First-principles data

## ZnMn3N2 (P6_3/mmc)
r2SCAN meta-GGA results
Zn 3d electron count per atom (filled states): 10
band center ε_3d − EF of occupied Zn states: -7.49 eV
Mn 3d electron count per atom (filled states): 5.4
band center ε_3d − EF of occupied Mn states: -3.48 eV
N 2p electron count per atom (filled states): 4.4
band center ε_2p − EF of occupied N states: -5.50 eV

## SnNTe (P2_1/c)
r²SCAN+rVV10 results
Te 5s electron count per atom (filled states): 1.8
VBM-referenced center of mass of the occupied Te 5s partial DOS: -11.43 eV
Te 5p electron count per atom (filled states): 4.3
VBM-referenced center of mass of the occupied Te 5p partial DOS: -2.89 eV